First-principles data

Within r2SCAN, Y6Mg23Pt [Fm-3m] is found to have a real permittivity ε′ at 633 nm of -13 and an Im(ε) at 633 nm of 20. Within r2SCAN+rVV10, Li3Ho2YTe6 [C2/m] is found to have an effective mass of electrons of 0.40 m₀. MnNiGa2 [P4/mmm] was studied in r2SCAN, where its unsigned quadrupole coupling constant (QCC) of Ni equals 6.71 MHz, its highest NQR transition frequency for Ni equals 3.35 MHz, its V_zz at the Ga nucleus equals -2.45 ×10²¹ V/m², its Ga-site field-gradient asymmetry parameter equals 0.00, its unsigned quadrupole coupling constant (QCC) of Ga equals 10.1 MHz and its highest NQR transition frequency for Ga equals 5.07 MHz. BaAg2F8 [I422] was studied in r2SCAN, where its electron effective mass for density of states calculations equals 12 m₀, its conduction-band effective DOS at room temperature equals 1.1e+21 cm^-3, its energy separation to the next conduction band equals 0.01 eV, its hole effective mass equals 4.5 m₀, its density-of-states mass m_d* for holes equals 4.7 m₀ and its effective density of states at the valence band edge at room temperature equals 2.6e+20 cm^-3. Within r2SCAN, Nb12Ga3Ge [Pmmm] is found to have a D(E_F) of 1.57 per eV per atom. Within r2SCAN+rVV10, Sr5N2Se2 [C2/m] is found to have an electron effective mass for density of states calculations of 0.30 m₀, a conduction-band effective DOS at room temperature of 4e+18 cm^-3, an energy separation to the next conduction band of 1.34 eV, a hole effective mass of 1.9 m₀, a density-of-states mass m_d* for holes of 1.9 m₀ and an effective density of states at the valence band edge at room temperature of 6.7e+19 cm^-3. Within r2SCAN, Ba4Sr3Ca2 [C2/m] is found to have a volume magnetization μ_0M of 0.010 T. KNaCo2Br8 [P1] was studied in r2SCAN+U+rVV10 shifted to the HSE06 gap, where its calculated offset of the absorption onset above the band gap equals 0.01 eV, its lowest photon energy with direct absorption coefficient α_dir ≥ 10 μm⁻¹ equals 2.33 eV, its absorption coefficient at 589 nm from direct transitions equals 1.3 per μm and its ideal solar conversion efficiency of a 0.5 micron thick PV cell without phonon-assisted absorption equals 20.5 %. Within r2SCAN, Hf2ON2 [P1] is found to have a 5d-projected electron count per Hf site in the occupied bands of 1.9, a hafnium 5d band centre (filled states only, valence band top at zero) of -3.37 eV, a 2p-projected electron count per O site in the occupied bands of 5.0, an oxygen 2p band centre (filled states only, valence band top at zero) of -4.16 eV, a 2p-projected electron count per N site in the occupied bands of 4.2 and a nitrogen 2p band centre (filled states only, valence band top at zero) of -2.21 eV. Within r2SCAN+rVV10, C26H26O8 [P-1] is found to have an elastic stiffness constant C44 of 6.3 GPa, an elastic stiffness constant C55 of 5.7 GPa, an elastic stiffness constant C66 of 9.5 GPa, an elastic stiffness constant C14 of 0.0 GPa, an elastic stiffness constant C15 of 1.3 GPa and an elastic stiffness constant C16 of -1.6 GPa. Within r2SCAN+U+rVV10, Mn(NH3)2Br2 [C2/m] is found to have a hole mass parallel to the c-axis of 1.7 m₀, a hole effective mass along the b axis of 12 m₀ and an effective mass of holes in the a direction of 12 m₀. Ba5Te4S [Immm] was studied in r2SCAN+rVV10, where its shear elastic modulus equals 19.8 GPa, its Young's modulus E equals 49.7 GPa, its Poisson's ratio equals 0.26, its density equals 4.98 g/cm³, its bulk modulus (K) equals 34.2 GPa and its universal elastic anisotropy index equals 1.4. SrSn2Se3 [P-3m1] was studied in r2SCAN+rVV10, where its effective mass of electrons equals 0.23 m₀. Within r2SCAN+rVV10, Dy6FeTe2 [P-62m] is found to have a bare Drude plasma energy of 1.64 eV, a lowest principal unscreened plasma frequency of 1.24 eV, a lowest plasmon energy ħω_pl of 14.72 eV, a solar absorptance at zero transmittance of 48 %, a T_lum (film thickness 10 nm) of 30 % and a width of the hyperbolic region of 0.00 eV. Within r2SCAN, Mg2NiCu [Fm-3m] is found to have a ⟨V_Bader⟩(Mg) of 5.6 Å^3, a ⟨V_Bader⟩(Ni) of 23.7 Å^3 and a ⟨V_Bader⟩(Cu) of 22.8 Å^3. Zr3NbSb [C2/m] was studied in r2SCAN, where its unsigned quadrupole coupling constant (QCC) of Sb equals 111 MHz and its highest NQR transition frequency for Sb equals 33.2 MHz.